W diffusion along the (21-31) twin boundary in hcp Ru
functional: r²SCAN
remark: this method missed its lab check
energy of substitutional W relative to the lowest-energy W configuration there: 0.00 eV
relative energy of the substitutional W–vacancy pair on Ru sites, referenced to the most stable W state there: 1.34 eV
interstitial or interstitialcy W defect energy, with the most stable W state there as zero: 1.71 eV

W diffusion along the fcc Rh Σ3[1-10](111) STGB
functional: RPBE
remark: the same calculation in r2SCAN missed its lab check
energy of substitutional W relative to the lowest-energy W configuration there: 0.00 eV
relative energy of the substitutional W–vacancy pair on Rh sites, referenced to the most stable W state there: 1.38 eV